In-Ga-Zn oxide (amorphous, 1:3:2 metal atomic ratio), O atom (bonded to 1 In, 1 Ga and 2 Zn; 2.85 Å from the defect) at an O vacancy holding two H (charge +2; as one H on metal and a hydroxyl; the missing O was bonded to 1 Ga and 3 Zn; nearest metals Zn at 1.8 Å, Zn at 1.9 Å, Ga at 2.2 Å, Zn at 2.9 Å and Ga at 3.3 Å) / LAK on r2SCAN geometries (remark: such values missed their lab check; a learned potential made the glass) / ¹⁷O QCC (C_Q) -1.38 MHz
In-Ga-Zn oxide (amorphous, 5:1:6 metal atomic ratio), In atom (with a share of the trapped electrons; neighbours O at 2.14, 2.21 and 2.25 Å; nearest metal Zn at 2.72 Å; 1.44 Å from the defect) at an O vacancy with one H 2.1 Å away (charge -1; as H on metal; the missing O was bonded to 2 In and 2 Zn; the metals nearest to the vacant site are In at 1.4 Å, Zn at 2.2 Å, Zn at 2.6 Å, Zn at 2.7 Å and In at 2.7 Å) / HSE06 on r2SCAN geometries (remark: such values missed their lab check, which had only other elements; a learned potential made the glass; the structure isn't a minimum in HSE06; it may ionize in a larger cell; metals trap two of the electrons, and in HSE06 such forms are almost never as stable as charge +1; the sign means little, as η is near 1) / ¹¹⁵In C_Q 196 MHz / asymmetry parameter η of the electric field gradient tensor 0.87
gaseous TeH(OEt), name: ethoxohydridotellurium / binary-encounter-Bethe (BEB) theory on G0W0 levels//ωB97X-D3(BJ) (remark: not checked against measurements) / total ionisation cross section σ_ion for 10 eV electrons 0.466 Å² / total ionisation cross section σ_ion for 12 eV electrons 1.21 Å² / total ionisation cross section σ_ion for 15 eV electrons 2.80 Å² / total ionisation cross section σ_ion for 20 eV electrons 5.74 Å² / total ionisation cross section σ_ion for 30 eV electrons 9.82 Å² / total ionisation cross section σ_ion for 50 eV electrons 12.8 Å²
h-boron nitride, Si_B-O_N complex, at the measured lattice, charge +1, spin 1/2, about Cs symmetry, nucleus: B with 2 N at 1.40 to 1.43 Å and 1 O at 1.47 Å, 2.68 Å from the atom with the most spin, mean of 2 alike / HSE06 hybrid DFT (remark: in a test radical the isotropic part was over 25% off the all-electron value) / ¹¹B isotropic HFCC -1.39 MHz / b(¹¹B) (A∥ = a + 2b) 0.83 MHz